## monoclinic CsAgF3 in C2/m, nickel substituting for silver (Ni(Ag)), site fraction 1/6
DFT-PBEsol results
N(E) within ~0.4 eV of EF: 0.236 states/eV per atom

## LaIr2SnGe in Cmme, Co substituting for Ir (5-fold site), 1 in 12
vdW-DF-cx results
N(E) within ~0.4 eV of EF: 0.611 states/eV per atom

## tetragonal Ta2VRh in P4_2/mmc
SG4 results
N(E) within ~0.4 eV of EF: 0.884 states/eV per atom

## orthorhombic CoNiB in Fdd2, iron substituting for cobalt (Fe(Co)), site fraction 1/8
HSE03 results
N(E) within ~0.4 eV of EF: 0.292 states/eV per atom
spin polarisation near the Fermi level: -1.42 %
M_tot per cell: 9.025 μ_B
largest local spin magnetic moment μ_spin: 2.858 μ_B

## triclinic WTiMo2Te8 in P1
MS0 results
N(E) within ~0.4 eV of EF: 0.458 states/eV per atom

## hexagonal Ti4N2AsSb in P-6m2, oxygen substituting for nitrogen (O(N)), site fraction 1/8
DFT-PBEsol results
N(E) within ~0.4 eV of EF: 0.521 states/eV per atom

## YSc3Cu4 in P4/mmm, neutral Sc vacancy (site 3 of 3), 32-atom cell
DFT (LDA) results
N(E) within ~0.4 eV of EF: 0.848 states/eV per atom

## triclinic Cr2Hf2C3 in P-1, cobalt substituting for chromium (Co(Cr)), site fraction 1/10
BEEF-vdW results
N(E) within ~0.4 eV of EF: 0.569 states/eV per atom

## rhombohedral Pt3Ag4 in R3, gold substituting for silver (Au(Ag)) (site 1 of 2), site fraction 1/16
vdW-DF3-opt2 results
N(E) within ~0.4 eV of EF: 0.667 states/eV per atom

## orthorhombic W2Ru2CoPdSi6 in Fmm2
DFT (LDA) results
N(E) within ~0.4 eV of EF: 0.368 states/eV per atom

## trigonal HfPdIn in P31m
DFT-r2SCAN results
N(E) within ~0.4 eV of EF: 0.431 states/eV per atom

## orthorhombic HfVSi in Fmmm
DFT-r2SCAN results
N(E) within ~0.4 eV of EF: 0.531 states/eV per atom

## trigonal Pd6SnTe2 in P31m
DFT-r2SCAN results
N(E) within ~0.4 eV of EF: 0.416 states/eV per atom

## SnGe11 in R3, N substituting for Ge (site 2 of 7), 1 in 44
HISS results
N(E) within ~0.4 eV of EF: 0.061 states/eV per atom

## hexagonal CaPtP in P-6m2
r2SCAN+SOC results
N(E) within ~0.4 eV of EF: 0.398 states/eV per atom

## cubic Y12Ni6Sn in Im-3, platinum substituting for nickel (Pt(Ni)), site fraction 1/12
r2SCAN+rVV10 results
N(E) within ~0.4 eV of EF: 0.780 states/eV per atom

## Pd5ZnP in P4/mmm, neutral Pd interstitial, 28-atom cell
rev-vdW-DF2 results
N(E) within ~0.4 eV of EF: 0.418 states/eV per atom

## rhombohedral Co3ZnC in R-3m, gallium substituting for zinc (Ga(Zn)), site fraction 1/7
BEEF-vdW results
N(E) within ~0.4 eV of EF: 0.899 states/eV per atom
spin polarisation near the Fermi level: -26.41 %
M_tot per cell: 6.787 μ_B
largest local spin magnetic moment μ_spin: 0.402 μ_B

## Fe6IrGa in R-3m
MS1 results
N(E) within ~0.4 eV of EF: 0.657 states/eV per atom
spin polarisation near the Fermi level: -18.78 %
largest local spin magnetic moment μ_spin: 2.575 μ_B

## tetragonal CoPt2Al in I4/mmm, indium substituting for aluminum (In(Al)), site fraction 1/8
DFT-PBEsol results
N(E) within ~0.4 eV of EF: 0.738 states/eV per atom
spin polarisation near the Fermi level: -58.05 %
M_tot per cell: 15.92 μ_B
largest local spin magnetic moment μ_spin: 1.697 μ_B

## hexagonal Ti2Nb3Ge3 in P6_3/mcm, hafnium substituting for titanium (Hf(Ti)), site fraction 1/8
DFT-PBEsol results
N(E) within ~0.4 eV of EF: 0.877 states/eV per atom

## TiPd9Al2 in P4/mmm, Ag substituting for Pd (site 3 of 4), 1 in 36
r2SCAN+SOC results
N(E) within ~0.4 eV of EF: 0.541 states/eV per atom

## tetragonal La10Sn4O3 in I4/mmm, neutral lanthanum self-interstitial (La(i)), 34-atom simulation cell
DFT-r2SCAN results
N(E) within ~0.4 eV of EF: 0.815 states/eV per atom

## hexagonal SrAu2Ga in P6_3/mmc
mBEEF results
N(E) within ~0.4 eV of EF: 0.433 states/eV per atom

## Zr3Ir4 in R-3
HSE12s results
N(E) within ~0.4 eV of EF: 0.479 states/eV per atom

## tetragonal HfZr4C4 in I4/m, neutral missing carbon atom (v(C)), 36-atom simulation cell
r2SCAN+SOC results
N(E) within ~0.4 eV of EF: 0.316 states/eV per atom

## trigonal Hf3Ti2Se9Te in P3m1, neutral missing titanium atom (v(Ti)) (next to 6 Se), 45-atom simulation cell
HSE06+D3(BJ) results
N(E) within ~0.4 eV of EF: 0.150 states/eV per atom

## tetragonal LaCu2Zn2 in I4/mmm, cobalt substituting for copper (Co(Cu)), site fraction 1/10
DFT-r2SCAN results
N(E) within ~0.4 eV of EF: 0.623 states/eV per atom

## tetragonal BaTa5O8 in P4/m
HISS results
N(E) within ~0.4 eV of EF: 0.117 states/eV per atom

## tetragonal Mo8C3P in P422
DFT-PBEsol results
N(E) within ~0.4 eV of EF: 0.669 states/eV per atom

## tetragonal La2Pt4SnSi3 in P-4m2, neutral platinum-on-lanthanum antisite defect (Pt(La)), 30-atom simulation cell
DFT-PBEsol results
N(E) within ~0.4 eV of EF: 0.466 states/eV per atom

## triclinic Y6SbP2S3 in P-1, chlorine substituting for sulfur (Cl(S)) (site 2 of 2), site fraction 1/9
DFT-PBEsol results
N(E) within ~0.4 eV of EF: 0.333 states/eV per atom